Task: estimate the r2SCAN meta-GGA result for tetragonal Ba3Cr2S6 [I4/mmm, tetragonal].
Answer: density 4.218 g/cm³, mean distance to the nearest neighbour 2.569 Å, lattice constant a 4.723 Å, lattice constant c 25.00 Å and mean distance from the Cr site to its 5 nearest neighbours 2.383 Å

Q: What does HSE06 hybrid DFT give for trigonal K3F2Cl [P-3m1, trigonal]?
A: The density is 2.283 g/cm³, the mean distance to the nearest neighbour is 2.803 Å, the lattice constant a is 4.012 Å, the lattice constant c is 9.952 Å and the mean distance from the K site to its 6 nearest neighbours is 2.856 Å.